{"compound": "Y2CuGa", "space_group": "Fm-3m", "method": "N12-SX", "density of states within about 0.2 eV of the Fermi energy [states/eV per atom]": 0.464, "Fermi-surface average of vF [10⁵ m/s]": 4.402}
{"compound": "AlAsSiS", "space_group": "P3m1, #156", "method": "PBEsol0", "calculated energy band gap [eV]": 2.33}
{"compound": "Lu2Rh3Ge", "space_group": "R-3m, #166", "method": "MACE-MPA-0 (machine-learned potential)", "lowest optical phonon frequency at Γ (imaginary shown as negative) [cm-1]": 65.32}
{"compound": "BeCdSe2", "space_group": "P-4m2, #115", "system": "(001) biaxial strain, ε = +1%", "method": "DFT-r2SCAN", "lattice parameter a [Å]": 3.955, "cell parameter along the c axis [Å]": 5.815, "density [g/cc]": 5.101, "mean distance to the closest neighbouring atom [Å]": 2.382, "shortest Cd–neighbor distance in the first coordination shell [Å]": 2.629, "longest Cd–neighbour distance in the first coordination sphere [Å]": 2.629}